Calculated properties

Within r2SCAN+rVV10, an O atom (in HO2; bonded to H and O, and to Zn of the surface) of reacted H2O2 (split into HO2 (on Zn) and H (on O)) on bare amorphous InGaZnO4 (coverage 0.86 per nm²) (remark: one small patch, and a learned potential made the glass; other products may be lower) is found to have an O-H bond distance of 0.97 Å, a r(O-O) of 1.47 Å, an adsorbate–substrate bond distance d(O–Zn) of 2.15 Å and a height relative to the topmost heavy atom of the surface before adsorption of 0.3 Å.